Formula & Space group & Functional & Result \\
\hline
Sc8MnGa2 & Immm & r2SCAN meta-GGA & unsigned quadrupole coupling constant (QCC) of Ga 16.6 MHz; highest pure quadrupole resonance frequency of gallium 9.37 MHz \\
CaPtBi & Pnma & r2SCAN meta-GGA & unsigned quadrupole coupling constant (QCC) of Bi 224 MHz; highest pure quadrupole resonance frequency of bismuth 37.3 MHz \\
FePS & Pmn21 & r2SCAN meta-GGA & unsigned quadrupole coupling constant (QCC) of S 13.5 MHz; highest pure quadrupole resonance frequency of sulfur 6.76 MHz \\
CuNiRhF6 & P42nm & r2SCAN+U & unsigned quadrupole coupling constant (QCC) of Ni 10.4 MHz; highest pure quadrupole resonance frequency of nickel 5.18 MHz; EFG Vzz (Rh) -3.91 ×10²¹ V/m²; Rh quadrupolar asymmetry parameter ηQ 0.25 \\
Rb3K3Te2S4 & P-62m & r2SCAN+rVV10 & unsigned quadrupole coupling constant (QCC) of S 48.0 MHz; highest pure quadrupole resonance frequency of sulfur 24.0 MHz \\
ScHfMn4 & F-43m & r2SCAN meta-GGA & unsigned quadrupole coupling constant (QCC) of Hf 479 MHz; highest pure quadrupole resonance frequency of hafnium 103 MHz; EFG Vzz (Mn) 0.83 ×10²¹ V/m²; Mn quadrupolar asymmetry parameter ηQ 0.61; unsigned quadrupole coupling constant (QCC) of Mn 6.65 MHz; highest pure quadrupole resonance frequency of manganese 1.88 MHz \\
Sc8As3NS3 & R-3m & r2SCAN meta-GGA & unsigned quadrupole coupling constant (QCC) of N 0.142 MHz; highest pure quadrupole resonance frequency of nitrogen 0.106 MHz; EFG Vzz (S) -1.38 ×10²¹ V/m²; S quadrupolar asymmetry parameter ηQ 0.72; unsigned quadrupole coupling constant (QCC) of S 2.32 MHz; highest pure quadrupole resonance frequency of sulfur 1.26 MHz \\
Zr2MoPd & P4/mmm & r2SCAN meta-GGA & unsigned quadrupole coupling constant (QCC) of Mo 4.39 MHz; highest pure quadrupole resonance frequency of molybdenum 1.32 MHz; EFG Vzz (Pd) 7.62 ×10²¹ V/m²; Pd quadrupolar asymmetry parameter ηQ 0.00; unsigned quadrupole coupling constant (QCC) of Pd 122 MHz; highest pure quadrupole resonance frequency of palladium 36.5 MHz \\
Na3Cr3GeO8 & R-3m & r2SCAN+U & unsigned quadrupole coupling constant (QCC) of Cr 6.29 MHz; highest pure quadrupole resonance frequency of chromium 3.30 MHz; EFG Vzz (Ge) 2.55 ×10²¹ V/m²; Ge quadrupolar asymmetry parameter ηQ 0.04; unsigned quadrupole coupling constant (QCC) of Ge 12.1 MHz; highest pure quadrupole resonance frequency of germanium 2.02 MHz \\
NaCaGeO3(OH) & P21 & r2SCAN meta-GGA & unsigned quadrupole coupling constant (QCC) of Ca 1.64 MHz; highest pure quadrupole resonance frequency of calcium 0.345 MHz; EFG Vzz (Ge) 8.51 ×10²¹ V/m²; Ge quadrupolar asymmetry parameter ηQ 0.26; unsigned quadrupole coupling constant (QCC) of Ge 40.3 MHz; highest pure quadrupole resonance frequency of germanium 6.68 MHz \\
Am2TaVO6 & P21/c & r2SCAN+U & unsigned quadrupole coupling constant (QCC) of V 0.567 MHz; highest pure quadrupole resonance frequency of vanadium 0.110 MHz \\
MgNi2In & P63/mmc & r2SCAN meta-GGA & unsigned quadrupole coupling constant (QCC) of Ni 0.676 MHz; highest pure quadrupole resonance frequency of nickel 0.338 MHz; EFG Vzz (In) -8.83 ×10²¹ V/m²; In quadrupolar asymmetry parameter ηQ 0.00; unsigned quadrupole coupling constant (QCC) of In 165 MHz; highest pure quadrupole resonance frequency of indium 27.5 MHz \\
TlAgMn2Br8 & P-3 & r2SCAN+U+rVV10 & unsigned quadrupole coupling constant (QCC) of Mn 1.78 MHz; highest pure quadrupole resonance frequency of manganese 0.533 MHz \\
Cs2TiOF4 & Cmcm & r2SCAN meta-GGA & unsigned quadrupole coupling constant (QCC) of O 0.557 MHz; highest pure quadrupole resonance frequency of oxygen 0.162 MHz; EFG Vzz (F) 4.54 ×10²¹ V/m²; F quadrupolar asymmetry parameter ηQ 0.17 \\
HfZrSi2 & Pmn21 & r2SCAN meta-GGA & unsigned quadrupole coupling constant (QCC) of Zr 7.26 MHz; highest pure quadrupole resonance frequency of zirconium 2.14 MHz \\
Rb2MoCl2F4 & C2/m & r2SCAN+U & unsigned quadrupole coupling constant (QCC) of Mo 3.08 MHz; highest pure quadrupole resonance frequency of molybdenum 0.832 MHz; EFG Vzz (Cl) 12.0 ×10²¹ V/m²; Cl quadrupolar asymmetry parameter ηQ 0.04; unsigned quadrupole coupling constant (QCC) of Cl 23.8 MHz; highest pure quadrupole resonance frequency of chlorine 11.9 MHz \\
RbNaCoBr4 & P21/m & r2SCAN+U+rVV10 & unsigned quadrupole coupling constant (QCC) of Na 1.32 MHz; highest pure quadrupole resonance frequency of sodium 0.675 MHz; EFG Vzz (Co) 1.16 ×10²¹ V/m²; Co quadrupolar asymmetry parameter ηQ 0.79; unsigned quadrupole coupling constant (QCC) of Co 11.8 MHz; highest pure quadrupole resonance frequency of cobalt 2.37 MHz \\
C8H21NO4S & P-1 & r2SCAN+rVV10 & unsigned quadrupole coupling constant (QCC) of S 8.85 MHz; highest pure quadrupole resonance frequency of sulfur 4.44 MHz \\
CuCrHfS4 & Cm & r2SCAN meta-GGA & unsigned quadrupole coupling constant (QCC) of Cr 6.91 MHz; highest pure quadrupole resonance frequency of chromium 3.51 MHz; EFG Vzz (Hf) 6.97 ×10²¹ V/m²; Hf quadrupolar asymmetry parameter ηQ 0.61; unsigned quadrupole coupling constant (QCC) of Hf 568 MHz; highest pure quadrupole resonance frequency of hafnium 117 MHz \\
CrV2(PO4)3 & C2/c & r2SCAN+U & unsigned quadrupole coupling constant (QCC) of V 8.79 MHz; highest pure quadrupole resonance frequency of vanadium 1.69 MHz \\
BaBr2·2H2O & C2/c & r2SCAN meta-GGA & unsigned quadrupole coupling constant (QCC) of O 8.45 MHz; highest pure quadrupole resonance frequency of oxygen 2.31 MHz; EFG Vzz (Br) -1.07 ×10²¹ V/m²; Br quadrupolar asymmetry parameter ηQ 0.20; unsigned quadrupole coupling constant (QCC) of Br 8.00 MHz; highest pure quadrupole resonance frequency of bromine 4.03 MHz \\
Hf3Mn3Ge2Si & P-62m & r2SCAN meta-GGA & unsigned quadrupole coupling constant (QCC) of Mn 9.45 MHz; highest pure quadrupole resonance frequency of manganese 2.83 MHz; EFG Vzz (Ge) -3.32 ×10²¹ V/m²; Ge quadrupolar asymmetry parameter ηQ 0.00; unsigned quadrupole coupling constant (QCC) of Ge 15.7 MHz; highest pure quadrupole resonance frequency of germanium 2.62 MHz \\
Sr2Pd4AlSn3 & P-4m2 & r2SCAN meta-GGA & unsigned quadrupole coupling constant (QCC) of Al 1.97 MHz; highest pure quadrupole resonance frequency of aluminum 0.591 MHz \\
C22H14Cl2F4N6O2Zn & C2 & r2SCAN+rVV10 & unsigned quadrupole coupling constant (QCC) of O 9.54 MHz; highest pure quadrupole resonance frequency of oxygen 2.86 MHz; EFG Vzz (Cl) 11.5 ×10²¹ V/m²; Cl quadrupolar asymmetry parameter ηQ 0.05; unsigned quadrupole coupling constant (QCC) of Cl 22.7 MHz; highest pure quadrupole resonance frequency of chlorine 11.3 MHz \\
MnCoNi2 & P4/mmm & r2SCAN meta-GGA & unsigned quadrupole coupling constant (QCC) of Co 78.2 MHz; highest pure quadrupole resonance frequency of cobalt 16.8 MHz; EFG Vzz (Ni) 0.40 ×10²¹ V/m²; Ni quadrupolar asymmetry parameter ηQ 0.96; unsigned quadrupole coupling constant (QCC) of Ni 1.58 MHz; highest pure quadrupole resonance frequency of nickel 0.903 MHz \\
KNa2AsBr6 & R3 & r2SCAN+rVV10 & unsigned quadrupole coupling constant (QCC) of As 2.73 MHz; highest pure quadrupole resonance frequency of arsenic 1.37 MHz \\
ZrZnGe & Pnma & r2SCAN meta-GGA & unsigned quadrupole coupling constant (QCC) of Zn 8.60 MHz; highest pure quadrupole resonance frequency of zinc 2.53 MHz; EFG Vzz (Ge) 8.59 ×10²¹ V/m²; Ge quadrupolar asymmetry parameter ηQ 0.05; unsigned quadrupole coupling constant (QCC) of Ge 40.7 MHz; highest pure quadrupole resonance frequency of germanium 6.79 MHz \\
Cu2MnCr3O8 & R-3m & r2SCAN+U & unsigned quadrupole coupling constant (QCC) of Mn 14.6 MHz; highest pure quadrupole resonance frequency of manganese 4.38 MHz; EFG Vzz (Cr) -2.24 ×10²¹ V/m²; Cr quadrupolar asymmetry parameter ηQ 0.02; unsigned quadrupole coupling constant (QCC) of Cr 8.14 MHz; highest pure quadrupole resonance frequency of chromium 4.07 MHz \\
Na3LiZr2S6 & C2/m & r2SCAN meta-GGA & unsigned quadrupole coupling constant (QCC) of Zr 0.624 MHz; highest pure quadrupole resonance frequency of zirconium 0.169 MHz \\
Sr2Al3Ge & R-3m & r2SCAN meta-GGA & unsigned quadrupole coupling constant (QCC) of Al 7.21 MHz; highest pure quadrupole resonance frequency of aluminum 2.03 MHz; EFG Vzz (Ge) 9.27 ×10²¹ V/m²; Ge quadrupolar asymmetry parameter ηQ 0.00; unsigned quadrupole coupling constant (QCC) of Ge 43.9 MHz; highest pure quadrupole resonance frequency of germanium 7.32 MHz \\
ScMgTi2N & P4/mmm & r2SCAN meta-GGA & unsigned quadrupole coupling constant (QCC) of Mg 0.406 MHz; highest pure quadrupole resonance frequency of magnesium 0.117 MHz; EFG Vzz (Ti) -8.21 ×10²¹ V/m²; Ti quadrupolar asymmetry parameter ηQ 0.32; unsigned quadrupole coupling constant (QCC) of Ti 49.0 MHz; highest pure quadrupole resonance frequency of titanium 10.4 MHz \\
CsRbEu2Sb2 & P4mm & r2SCAN+rVV10 & unsigned quadrupole coupling constant (QCC) of Rb 1.90 MHz; highest pure quadrupole resonance frequency of rubidium 0.948 MHz; EFG Vzz (Eu) 5.58 ×10²¹ V/m²; Eu quadrupolar asymmetry parameter ηQ 0.07; unsigned quadrupole coupling constant (QCC) of Eu 122 MHz; highest pure quadrupole resonance frequency of europium 36.5 MHz \\